Simulation summary

When the aqueous cleavage of the Ge-Ge bond of GeH2(GeH3)-GeH3 (a cluster model of germanium) by HF2⁻ (no further explicit waters, etchant at 1 mol/L, direct path with no adduct) is calculated with LC-ωPBE-D3(BJ)/SMD//B3LYP-D4 (remark: this method missed its lab check; the change with temperature is unreliable; with so few waters the barrier may be far off; ωB97M-V's barriers for Ge and SiGe are far above those from measured etch rates), the log10 of the Eyring rate per bond in s⁻¹ (80 °C, 1 mol/L of etchant) is -10.5.

We ran ωB97M-V/C-PCM//B3LYP-D4 on the aqueous cleavage of the Ge-H bond of GeH2(GeH3)-H (a cluster model of germanium) by HF with H3O⁺ (with 3 extra waters treated explicitly, 1 mol L⁻¹ preassembled etchant, direct pathway involving no adduct) (remark: this method missed its lab check; the change with temperature is unreliable; ωB97M-V's barriers for Ge and SiGe are far above those from measured etch rates) and found that its log10 of the Eyring rate per bond in s⁻¹ (80 °C, 1 mol/L of preassociated etchant) is -10.2.

We ran LC-ωPBE-D3(BJ)/SMD//B3LYP-D4 on the aqueous cleavage of the Si-O bond of Si(OSiH3)2F-OSiH3 (a cluster model of SiO2) by H3PO4 with H3O⁺ (3 further explicit waters, etchant at 1 mol/L, its parts already together, associative path) (remark: this method missed its lab check; the change with temperature is unreliable) and found that its log10 of the Eyring rate per bond in s⁻¹ (80 °C, 1 mol/L of preassociated etchant) is 1.2 and its log10 of the Eyring rate per bond in s⁻¹ (160 °C, 1 mol/L of preassociated etchant) is 1.3.

When H3O⁺-assisted Si–O scission of Si(NH2)3-OSiH3 (SiON cluster model) by H3PO4 in water (associative mechanism, 3 additional explicit waters, preformed etchant complex at 1 mol/L) is calculated with r2SCAN-D4/SMD//B3LYP-D4 (remark: this method missed its lab check; the change with temperature is unreliable; probably overstates the barrier, as another protonated group would leave first), the log10 of the Eyring rate per bond in s⁻¹ (80 °C, 1 mol/L of preassociated etchant) is 2.2 and the log10 of the Eyring rate per bond in s⁻¹ (160 °C, 1 mol/L of preassociated etchant) is 4.1.